Simulation summary

Task: estimate the r²SCAN+rVV10 result for the band of the Si-O stretch of OH bonded to Si (the higher in wavenumber of 2 such; one mode per cell) at the reacting site after the step O-SiH3* + H2O → O-SiH2(OH)* + H2 (earlier: SiH3(NiPr2) binds at O-H and loses NiPr2 as HNiPr2) on α-cristobalite SiO2(101) slab bearing 4.9 single silanols (≡Si-OH) per square nanometer of surface (cell area 1.6 nm²) (remark: not checked against measurements; the product may have lower forms).
Answer: out-of-plane IR intensity per cell 130 km/mol

Task: estimate the DFT (PBEsol) result for the band of the Si-H stretch of SiH bonded to three Si (5 modes per cell) at the reacting site before the step Si-H* + Ir(acac)3 → Si-Ir(acac)2* + Hacac on Si(100)-(2×1), with one H on each dimer atom (1.2 nm² cell) (remark: not checked against measurements; rough, from few k-points).
Answer: integrated IR absorption intensity per cell, summed over both in-plane polarisations 93 km/mol

Q: What does DFT (PBEsol) give for the band of the wag of SiH2 bonded to N and O (one mode per cell) at the reacting site before the step O-SiH2(NHtBu)* + H2O → O-SiH2(OH)* + tBuNH2 (earlier: SiH2(NHtBu)2 binds at O-H and loses NHtBu as tBuNH2) on OH-terminated amorphous InGaZnO4 (6.9 OH nm⁻²) (cell area 1.2 nm²) (remark: not checked against measurements; one small patch, and a learned potential made the glass)?
A: The out-of-plane IR intensity per cell is 0.5 km/mol.

Task: estimate the rev-vdW-DF2 result for the band of the bend of OH bonded to Al and Hf (the lower in wavenumber of 2 such; one mode per cell) at the reacting site after the step O-H* + HfCl4 → O-HfCl3* + HCl on hydroxylated (1-102) surface of α-Al2O3 at OH coverages of 4.1 nm⁻² (terminal) and 4.1 nm⁻² (bridging) (cell area 1.2 nm²) (remark: not checked against measurements; the product may have lower forms).
Answer: out-of-plane IR intensity per cell 48 km/mol

Task: estimate the rev-vdW-DF2 result for the band of the Si-N stretch of NH2 bonded to Si (mixed with the motion of the slab's own bonds; 5 modes per cell) at the reacting site before the step Ru(dmbd)(CO)3 → Ru(dmbd)(CO)2* + CO (dmbd = 2,3-dimethylbutadiene) on β-Si3N4(0001) with NH2 and NH coverages of 6.0 and 6.0 nm⁻² (cell area 1.5 nm²) (remark: not checked against measurements).
Answer: out-of-plane IR intensity per cell 99 km/mol